{"formula": "amorphous In-Ga-Zn oxide (In:Ga:Zn = 2:1:1)", "case": "Zn atom (bonded to 5 O at 1.96 to 2.32 Å), defect-free, quenched sample 8", "xc": "HSE06 on r2SCAN geometries", "remark": "such values missed their lab check; a learned potential made the glass", "zinc-67 quadrupolar coupling C_Q [MHz]": 29.9}
{"formula": "rutile GeO2", "sg": "P42/mnm", "case": "As on Ge's site next to N on O's site, charge +1, spin 1/2, about Cs symmetry", "xc": "PBEsol on HSE06 geometries", "total arsenic spin population [electrons]": -0.01, "total germanium spin population [electrons]": -0.01, "total nitrogen spin population [electrons]": 0.75, "total oxygen spin population [electrons]": 0.28}
{"formula": "reaction Ta(N(CH3)2)5(g) + (CH3)3CNH2(g) → TaN(s) + CH3C(CH2)CH3(g) + 5/2 C2H2(g) + 5 HCN(g) + 23/2 H2(g)", "xc": "RPBE//rev-vdW-DF2", "remark": "this method missed its lab check, putting depositions too far uphill", "electronic energy of reaction [eV]": 15.10, "reaction Gibbs energy at 200 °C with all gaseous species at partial pressures of 1 bar [eV]": 0.00, "reaction Gibbs energy at 300 °C with all gaseous species at partial pressures of 1 bar [eV]": -2.51, "reaction Gibbs energy at 400 °C with all gaseous species at partial pressures of 1 bar [eV]": -5.04}
{"formula": "Cl diffusion in bulk fcc Ir", "xc": "r2SCAN meta-GGA", "remark": "this method missed its lab check", "Cl–V pair migration energy (Ir sites) [eV]": 3.19}
{"formula": "2H-MoS2", "case": "complex of a substitutional Cl impurity at the S site and a substitutional N impurity at the S site, 2H polytype, at the measured lattice, charge 0, C3v symmetry, local vibrational mode: the highest of 3, 2-fold degenerate", "xc": "r2SCAN meta-GGA", "harmonic wavenumber shift Δν for ¹⁵N-for-¹⁴N substitution at the defect's nitrogen atom [cm-1]": -18.4}
{"formula": "GaP", "sg": "F-43m", "case": "interstitial Li at the antiphase boundary on (110), after sliding sideways from the ideal structure, charge +1, relative to its lowest site in the bulk", "xc": "r2SCAN (VASP)", "remark": "not checked against measurements", "site energy ΔE with a coordination shell of 4 Ga and 6 P, 4.8 Å from the central plane of the planar defect [eV]": 0.222, "site energy at 6.8 Å from the fault center with 4 P neighbors [eV]": 0.016, "site energy ΔE with a coordination shell of 4 Ga and 6 P, 8.7 Å from the central plane of the planar defect [eV]": 0.217}
{"formula": "amorphous Ga-Zn oxide (Ga:Zn = 2:1)", "case": "Zn atom (bonded to 4 O at 1.92 to 2.05 Å), defect-free, quenched sample 4", "xc": "r2SCAN meta-GGA", "remark": "such values missed their lab check; a learned potential made the glass", "zinc-67 quadrupolar coupling C_Q [MHz]": -10.4, "quadrupole asymmetry parameter η": 0.69}
{"formula": "reaction Rh(EtCp)(cod)* + O* → Rh(cyclo[CH2CH2CHCHCH2CHCHCH])(EtCp)* + OH* on Rh(211) precovered with 7.9 O per nm²", "case": "1.78 nm² cell, cod: 1,5-cyclooctadiene", "xc": "harmonic transition-state theory on r2SCAN+rVV10//rev-vdW-DF2", "remark": "the same calculation in rev-vdW-DF2 missed its lab check on clean surfaces' barriers; the layer rearranges into a higher form than its reference, and a lower one may exist; the slab's lower magnetic state isn't used; may be too fast, as any rise to the separated fragments isn't counted", "log10(kf/s⁻¹) at 200 °C, per site at unit coverages": 2.1, "log10(kf/s⁻¹) at 300 °C, per site at unit coverages": 3.9, "log10(kf/s⁻¹) at 400 °C, per site at unit coverages": 5.1}
{"formula": "regular Ge-Ge bond near the nitrided GeO2/Ge(001) interface", "case": "0.1 Å into the amorphous GeO2 from interface 2, at a site bonded to 3 Ge + 1 O", "xc": "HISS", "remark": "one site in one model; one charge is only metastable; not converged with the cell's size; the same calculation in HSE06 missed its lab check", "E(0/-1) − EV, with EV of Ge [eV]": 2.58}
{"formula": "O-deficient site (V_O) with added S close to the a-HfO2/a-InGaZnO4 interface", "case": "0.0 Å into the amorphous HfO2 from interface 1", "xc": "HISS", "remark": "one site in one model; the glass itself may hold the carrier; the defect moves or rebonds away from this site; includes a wider rearrangement of the stack; the same calculation in HSE06 missed its lab check", "defect level (+6/+4) above EV of a-InGaZnO4 [eV]": 2.78, "defect level (+6/0) above EV of a-InGaZnO4 [eV]": 2.77}
{"formula": "amorphous In-Ga-O with In:Ga = 1:5", "case": "Ga atom (bonded to 4 O; 3.83 Å from the defect) at interstitial H (charge -1; as a hydroxyl; nearest metals Ga at 2.4 Å, In at 2.6 Å, Ga at 2.7 Å, Ga at 2.9 Å and Ga at 2.9 Å)", "xc": "LAK on r2SCAN geometries", "remark": "such values missed their lab check; a learned potential made the glass; metals trap two of the electrons, and in HSE06 such forms are almost never as stable as charge +1", "⁷¹Ga quadrupolar coupling constant C_Q [MHz]": 12.0}
{"formula": "Ge monovacancy near the interface between Al2O3 and Ge(001)", "case": "7.6 Å into the Ge from interface 1, the upper (001) face of Ge against Al2O3, at a site bonded to 4 Ge", "xc": "r2SCAN meta-GGA", "remark": "one site in one model; shallow levels aren't counted", "single stable charge state over the full range of EF in the Ge gap [e]": -2}
{"formula": "the reaction AlH(CH3)2Cl* + Cu* → AlH(CH3)Cl* + Cu(CH3)* on Al/Cu-terminated η2-CuAl(001) (axes b < c < a)", "xc": "r2SCAN+rVV10//rev-vdW-DF2", "remark": "this method puts whole depositions too far uphill", "reaction energy with each species adsorbed separately [eV]": -0.74}
{"formula": "Si", "sg": "Fd-3m, cubic", "case": "undissociated screw dislocation with interstitial He at its core,, Burgers vector 1/2⟨110⟩, line along ⟨110⟩, core structure: glide set, reconstructed with a double period, one defect per 15.4 Å of line", "xc": "r2SCAN meta-GGA", "remark": "this method missed its lab check; the clean core has a lower form, which was corrected for", "dislocation binding energy of the defect with charge 0, positive if attractive [eV]": 0.65}
{"formula": "a free-standing (001) film of 6 cation layers cut from monoclinic (P21/c) HfO2", "case": "2×1 cell, bare, doped with 2 Sm for Hf and 1 O vacancy per 53 Å² cell, dopants in the second cation layer", "xc": "r2SCAN+rVV10", "remark": "this method missed its lab check; includes a move of the O vacancy to the surface; the doped film is only metastable with the dopants in the middle", "ΔE_seg from the slab center, negative if favorable [eV per Sm]": -0.392}
{"formula": "interstitial hydrogen in amorphous indium gallium magnesium oxide (In:Ga:Mg = 1:1:1)", "case": "mean over sites", "xc": "DD-PBE0", "remark": "a learned potential made the glass; not checked against measurements; some of its traps are shallow in r2SCAN, and may ionise in a larger cell", "(+/-) transition level below the conduction band [eV]": 0.20, "trap depth below EC of the (+1/-1) level, after any downhill migration hop in each charge state [eV]": 0.15}